Compound	Case	Method	Remark	Etch product desorption energy [eV]
clean (10-10) facet of wurtzite-structure ZnO	reaction Zn(OCH3)2* + 2 H* (on O) → Zn vacancy holding 2 H + Zn(OCH3)2(g) at a top Zn atom (originally bonded to 3 O), lateral cell area of 1.34 nm²	HSE06-D3(BJ)//r2SCAN+rVV10	not checked against measurements	3.68